Simulation summary

r²SCAN+rVV10 predicts that Cd4TeSe3 (space group Pmm2) has a total magnetic moment per atom of 0.00 Bohr magnetons per atom.
DFT (r2SCAN) gives Ca2 Ga1 N3 Sn1 (space group P4/nmm, No. 129) a total magnetic moment per atom of 0.00 Bohr magnetons per atom.
r²SCAN+rVV10 predicts that Hg1 Ni1 Se2 (space group P21/c, No. 14) has a total magnetic moment per atom of 0.00 Bohr magnetons per atom.
r²SCAN+rVV10 gives Cr1 Hf1 N1 Se2 (space group P-3m1, No. 164) (remark: the magnetic order is undecided) a total magnetic moment per atom of 0.60 Bohr magnetons per atom.
r²SCAN+rVV10 predicts that KAl2SbO6 (space group Cm) has a total magnetic moment per atom of 0.00 Bohr magnetons per atom.
DFT (r2SCAN) gives InIrO (space group R-3) a total magnetic moment per atom of 0.00 Bohr magnetons per atom.
r²SCAN+U gives CsVF3 (space group P63/mmc) a total magnetic moment per atom of 0.00 Bohr magnetons per atom.
r²SCAN+rVV10 predicts that Mg2 O6 P1 Y1 (space group C2, No. 5) has a total magnetic moment per atom of 0.00 Bohr magnetons per atom.
DFT (r2SCAN) gives Cs2RbFe2GaO6 (space group P21) a total magnetic moment per atom of 0.00 Bohr magnetons per atom.
r²SCAN+rVV10 gives AuTiS2 (space group R-3m) a total magnetic moment per atom of 0.00 Bohr magnetons per atom.
DFT (r2SCAN) gives K3 Nb4 O24 Sr5 V4 (space group C2, No. 5) a total magnetic moment per atom of 0.12 Bohr magnetons per atom.
r²SCAN+U predicts that Mn1 O6 Sr1 Zr2 (space group R3, No. 146) has a total magnetic moment per atom of 0.00 Bohr magnetons per atom.